First-principles data

InIrO4 (space group P2/c, monoclinic) / DFT (r2SCAN) / bulk resistivity times mean free path along the axis where the product is largest 348 ×10⁻¹⁶ Ω m²